Computed values

According to r2SCAN meta-GGA, Mn5B2Ge (I4/mcm, No. 140) has an electronic DOS in a window of about ±0.4 eV centered on the Fermi energy of 0.522 states/eV per atom, a spin polarisation near the Fermi level of 24.23 % and a maximum spin magnetic moment on a single atom of 2.822 μ_B.

According to HSEsol, a neutral Ag monovacancy (next to 11 Ag and 1 Rh) in RhAg8 (I4/mmm, No. 139) (27-atom cell) has an electronic DOS in a window of about ±0.4 eV centered on the Fermi energy of 0.340 states/eV per atom.

At the vdW-DF2 level, Zr at the Ta position in 1T-TaS2 (P-3m1, No. 164) (25% Zr) shows an electronic DOS in a window of about ±0.4 eV centered on the Fermi energy of 0.552 states/eV per atom.

At the r2SCAN-L level, C at the B position in Sc2NbB6 (P6/mmm, No. 191) (8.33% C) (remark: doubtful: the average over energy may be far from the value at the Fermi level itself, and can even change the other way) shows an electronic DOS in a window of about ±0.4 eV centered on the Fermi energy of 0.121 states/eV per atom.

At the DFT (PBEsol) level, Ni at the Ge position (site 2 of 2) in TaGe2 (P6_222, No. 180) (5.56% Ni) shows an electronic DOS in a window of about ±0.4 eV centered on the Fermi energy of 0.341 states/eV per atom.

At the DFT-LDA level, Zr substituting for U in UNi2Al3 (Cmmm) (1 in 6) shows an electronic DOS in a window of about ±0.4 eV centered on the Fermi energy of 1.109 states/eV per atom, a spin polarisation near the Fermi level of 9.12 %, a net spin magnetic moment per cell of 1.622 μ_B and a maximum spin magnetic moment on a single atom of 1.497 μ_B.

At the vdW-DF2 level, a neutral Ir monovacancy in TaMoIr2 (P4/mmm, No. 123) (32-atom cell) shows an electronic DOS in a window of about ±0.4 eV centered on the Fermi energy of 0.889 states/eV per atom.

According to r2SCAN meta-GGA, Mn3Fe2Pd2Ni3 (P4mm, No. 99) has an electronic DOS in a window of about ±0.4 eV centered on the Fermi energy of 0.539 states/eV per atom, a spin polarisation near the Fermi level of -52.24 % and a maximum spin magnetic moment on a single atom of 3.954 μ_B.

At the r2SCAN+SOC level, Cu at the Rh position (8-fold site) in Sc3Rh4Ga (R-3m, No. 166) (1 in 16) shows an electronic DOS in a window of about ±0.4 eV centered on the Fermi energy of 0.385 states/eV per atom.

At the r2SCAN meta-GGA level, Ti3CoS6 (R-3, No. 148) shows an electronic DOS in a window of about ±0.4 eV centered on the Fermi energy of 0.509 states/eV per atom.

At the rMS-RPBEl level, MgIr2Sn2 (P2/c) shows an electronic DOS in a window of about ±0.4 eV centered on the Fermi energy of 0.398 states/eV per atom.

At the HISS level, As at the Ge position (5-fold site) in LaRuGe3 (I4mm, No. 107) (1 in 15) shows an electronic DOS in a window of about ±0.4 eV centered on the Fermi energy of 0.287 states/eV per atom.

At the SCAN level, Nb2MoGe2 (P4/mbm, No. 127) shows an electronic DOS in a window of about ±0.4 eV centered on the Fermi energy of 0.597 states/eV per atom.

At the LDA+U level, Bi at the Ti position in Ti6N2O (P-31m, No. 162) (16.7% Bi) shows an electronic DOS in a window of about ±0.4 eV centered on the Fermi energy of 0.478 states/eV per atom.

At the vdW-DF2 level, Pt substituting for Mo in A15 Mo3Sn (Pm-3n) (1 in 24) shows an electronic DOS in a window of about ±0.4 eV centered on the Fermi energy of 0.738 states/eV per atom.

At the HSEsol level, a neutral O monovacancy (site 1 of 2) in Nb3WO6 (P1, No. 1) (30-atom cell) (remark: doubtful: the cells may differ in a second way, such as a distortion that only some of them made, so their differences needn't come from the stated change) shows an electronic DOS in a window of about ±0.4 eV centered on the Fermi energy of 0.260 states/eV per atom.

At the DFT (PBEsol) level, neutral antisite Pt on the As sublattice (6-fold site) in BaPt2As2 (I4/mmm, No. 139) (30-atom cell) shows an electronic DOS in a window of about ±0.4 eV centered on the Fermi energy of 0.407 states/eV per atom.

At the r2SCAN-L level, MnFeSi2 (Fm-3m, No. 225) shows an electronic DOS in a window of about ±0.4 eV centered on the Fermi energy of 0.756 states/eV per atom.

At the BEEF-vdW level, Zn at the Al position (next to 6 Al, 1 Cu, 1 Pt and 4 W) in W4PtCuAl10 (Fmmm, No. 69) (1 in 20) shows an electronic DOS in a window of about ±0.4 eV centered on the Fermi energy of 0.405 states/eV per atom.

At the MS2 level, F at the O position in IrO2 (Pa-3, No. 205) (12.5% F) shows an electronic DOS in a window of about ±0.4 eV centered on the Fermi energy of 0.572 states/eV per atom.

According to r2SCAN+SOC, Zr at the Hf position (site 2 of 2) in Hf4GaGeC2 (P-6m2, No. 187) (1 in 16) has an electronic DOS in a window of about ±0.4 eV centered on the Fermi energy of 0.307 states/eV per atom.

At the DFT (PBEsol) level, a neutral Pt monovacancy (next to 2 Co, 8 Pt and 2 Sn) in CoPt6Sn (P4/mmm, No. 123) (32-atom cell) shows an electronic DOS in a window of about ±0.4 eV centered on the Fermi energy of 0.993 states/eV per atom, a spin polarisation near the Fermi level of -1.47 % and a maximum spin magnetic moment on a single atom of 2.204 μ_B.

According to r2SCAN meta-GGA, Ti at the vanadium position (site 2 of 2) in V2WMoSi8 (P2/m, No. 10) (1 in 4) has an electronic DOS in a window of about ±0.4 eV centered on the Fermi energy of 0.305 states/eV per atom.

According to r2SCAN meta-GGA, neutral interstitial In in InGa3As2Sb2 (Pmm2, No. 25) (32-atom cell) has an electronic DOS in a window of about ±0.4 eV centered on the Fermi energy of 0.178 states/eV per atom.

According to HSE06 hybrid DFT, As at the N position (site 3 of 4) in In5GaN4Sb2 (Cm, No. 8) (12.5% As) has an electronic DOS in a window of about ±0.4 eV centered on the Fermi energy of 0.082 states/eV per atom.

At the r2SCAN meta-GGA level, HfZrTa4 (F-43m, No. 216) shows an electronic DOS in a window of about ±0.4 eV centered on the Fermi energy of 1.869 states/eV per atom.

According to vdW-DF3-opt2, neutral antisite Pt on the Y sublattice (site 2 of 2) in Y3TaPt12 (P4/mmm, No. 123) (32-atom cell) has an electronic DOS in a window of about ±0.4 eV centered on the Fermi energy of 0.639 states/eV per atom.

According to HISS, Ga at the Ge position in MgLu2Ge2 (P4/mbm, No. 127) (1 in 12) has an electronic DOS in a window of about ±0.4 eV centered on the Fermi energy of 0.225 states/eV per atom.

According to DFT (PBEsol), Ag at the Ni position (site 1 of 2) in CaNi4O8 (R-3m, No. 166) (1 in 8) has an electronic DOS in a window of about ±0.4 eV centered on the Fermi energy of 0.534 states/eV per atom, a spin polarisation near the Fermi level of 30.04 %, a net spin magnetic moment per cell of 2.76 μ_B and a maximum spin magnetic moment on a single atom of 1.129 μ_B.

At the DFT (PBEsol) level, Ni at the Al position (site 1 of 5) in Sr2AuAl7 (P4mm, No. 99) (1 in 28) shows an electronic DOS in a window of about ±0.4 eV centered on the Fermi energy of 0.329 states/eV per atom.

At the BLYP level, La7Ir3 (P6_3mc, No. 186) shows an electronic DOS in a window of about ±0.4 eV centered on the Fermi energy of 1.087 states/eV per atom.

According to HSE06 hybrid DFT, SrCu3Ge2 (C2/m, No. 12) has an electronic DOS in a window of about ±0.4 eV centered on the Fermi energy of 0.324 states/eV per atom.